First-principles data

We ran GGA-PBE on a neutral Si monovacancy (VSi) (site 2 of 3) in C$_2$Ge$_3$Si$_3$Sn$_2$ (space group P1) (supercell of 30 atoms) and found that its density of states within about 0.4 eV of the Fermi level is 0.239 states/eV per atom. When an As dopant on a Si site (AsSi) (next to 4 Ni) in CoNi$_3$Si$_8$ (space group Pmmm) (substituted fraction x = 1/16) is calculated with GGA-PBE, the density of states within about 0.4 eV of the Fermi level is 0.232 states/eV per atom. When Br substituting for Se (site 1 of 2) in alpha-AuSe (space group C2/m) (1 in 12) is calculated with LDA, the density of states within about 0.4 eV of the Fermi level is 0.195 states/eV per atom. When HfS$_2$Se$_2$W (space group Pm) is calculated with r2SCAN+D3(BJ), the density of states within about 0.4 eV of the Fermi level is 0.478 states/eV per atom. We ran GGA-PBE on a Sb dopant on a Ge site (SbGe) in CGeSi$_2$ (space group P3m1) (substituted fraction x = 1/9) and found that its density of states within about 0.4 eV of the Fermi level is 0.252 states/eV per atom. We ran LDA on a neutral Mo monovacancy (VMo) in MoSe$_2$Te$_2$Zr (space group Pm) (supercell of 24 atoms) and found that its density of states within about 0.4 eV of the Fermi level is 0.594 states/eV per atom. We ran GGA-PBE on a neutral native C interstitial (C$_{i}$) in CHfNZr (space group R3m) (supercell of 28 atoms) and found that its density of states within about 0.4 eV of the Fermi level is 0.238 states/eV per atom. When famatinite (Cu$_3$S$_4$Sb) is calculated with r²SCAN, the density of states within about 0.4 eV of the Fermi level is 0.223 states/eV per atom. When a Ta dopant on a Th site (TaTh) in C15 Ir$_2$Th (substituted fraction x = 1/8) is calculated with r²SCAN, the density of states within about 0.4 eV of the Fermi level is 0.830 states/eV per atom. When a Zr dopant on a Hf site (ZrHf) in HfRh$_3$ (space group Pm-3m) (substituted fraction x = 1/8) is calculated with r²SCAN, the density of states within about 0.4 eV of the Fermi level is 0.796 states/eV per atom. We ran GGA-PBEsol on a neutral Pt antisite on the Si site (PtSi) (next to 4 Hf, 3 Pt and 3 Si) in HfPtSi$_2$ (space group Pmn2$_1$) (supercell of 32 atoms) and found that its density of states within about 0.4 eV of the Fermi level is 0.363 states/eV per atom. When HfTaC2 (space group P4/mmm) is calculated with BLYP, the density of states within about 0.4 eV of the Fermi level is 0.279 states/eV per atom. When a neutral N monovacancy (VN) (next to 5 Sc and 1 Y) in N$_5$Sc$_4$Y (space group I4/mmm) (supercell of 50 atoms) is calculated with GGA-PBEsol, the density of states within about 0.4 eV of the Fermi level is 0.133 states/eV per atom. We ran GGA-PBEsol on a S dopant on a C site (SC) in CCrN$_2$Ti$_2$ (space group P-3m1) (substituted fraction x = 1/4) and found that its density of states within about 0.4 eV of the Fermi level is 0.405 states/eV per atom, its spin polarisation near the Fermi level is -1.39 %, its net spin moment of the cell is 7.619 μB and its largest spin moment on one atom is 2.248 μB. When maslovite (BiPtTe) is calculated with r2SCAN+rVV10, the density of states within about 0.4 eV of the Fermi level is 0.435 states/eV per atom. When CGe$_5$Si$_6$ (space group P3m1) is calculated with GGA-PBE, the density of states within about 0.4 eV of the Fermi level is 0.077 states/eV per atom. We ran GGA-PBEsol on a neutral Al monovacancy (VAl) (site 2 of 3) in Al$_6$TaTi (space group Cmmm) (supercell of 32 atoms) and found that its density of states within about 0.4 eV of the Fermi level is 0.442 states/eV per atom. We ran GGA-PBE on a Ta dopant on a W site (TaW) in Al$_4$W (space group I4/m) (substituted fraction x = 1/5) and found that its density of states within about 0.4 eV of the Fermi level is 0.465 states/eV per atom. We ran MS2 on a Zn dopant on a Ga site (ZnGa) in GaZr$_2$ (space group I4/mcm) (substituted fraction x = 1/8) and found that its density of states within about 0.4 eV of the Fermi level is 1.034 states/eV per atom. We ran WC on a neutral Mn antisite on the Zn site (MnZn) in MnZn (space group Pm-3m) (supercell of 32 atoms) and found that its density of states within about 0.4 eV of the Fermi level is 0.664 states/eV per atom, its spin polarisation near the Fermi level is -17.32 %, its net spin moment of the cell is 45.92 μB and its largest spin moment on one atom is 2.885 μB. We ran r²SCAN on TiP-type zirconium monoarsenide and found that its density of states within about 0.4 eV of the Fermi level is 0.350 states/eV per atom. We ran r²SCAN on Ru$_2$Si$_2$Y (space group I4/mmm) and found that its density of states within about 0.4 eV of the Fermi level is 0.460 states/eV per atom. We ran GGA-PBE on calcite-type TiBO3 (space group R-3c) (remark: doubtful) and found that its density of states within about 0.4 eV of the Fermi level is 0.522 states/eV per atom and its spin polarisation near the Fermi level is 99.15 %. When gold is calculated with PW91, the density of states within about 0.4 eV of the Fermi level is 0.313 states/eV per atom. When C$_3$Ge$_3$Si$_4$Sn$_2$ (space group Cm) is calculated with r²SCAN, the density of states within about 0.4 eV of the Fermi level is 0.137 states/eV per atom. When Ga substituting for Ge (next to 3 C and 1 Ge) in Ge2SiC (space group Cm) (6.25% Ga) is calculated with GGA-PBEsol, the density of states within about 0.4 eV of the Fermi level is 0.187 states/eV per atom. We ran rev-vdW-DF2 on a neutral W monovacancy (VW) in S$_4$TaW (space group P-6m2) (supercell of 24 atoms) and found that its density of states within about 0.4 eV of the Fermi level is 0.646 states/eV per atom. When a Zr dopant on a Hf site (ZrHf) in HfMoN$_2$ (space group P-6m2) (substituted fraction x = 1/9) is calculated with r²SCAN, the density of states within about 0.4 eV of the Fermi level is 0.258 states/eV per atom. When a Ge dopant on a Be site (GeBe) in Be$_4$NiSi (space group F-43m) (substituted fraction x = 1/16) is calculated with GGA-PBEsol, the density of states within about 0.4 eV of the Fermi level is 0.265 states/eV per atom. When a Sb dopant on an Al site (SbAl) in antiperovskite AlCLa$_3$ (substituted fraction x = 1/8) is calculated with GGA-PBE, the density of states within about 0.4 eV of the Fermi level is 0.718 states/eV per atom. When a neutral Nb monovacancy (VNb) in NbSe$_4$W (space group P-6m2) (supercell of 24 atoms) is calculated with GFN1-xTB (tight binding), the density of states within about 0.4 eV of the Fermi level is 0.581 states/eV per atom. We ran GGA-PBE on As$_2$Li$_2$Mg$_3$S (space group P4/mmm) and found that its density of states within about 0.4 eV of the Fermi level is 0.181 states/eV per atom.